[r2SCAN+rVV10] Ni7IrTa4Te8 (Cm): volume = 20.0 Å³ per atom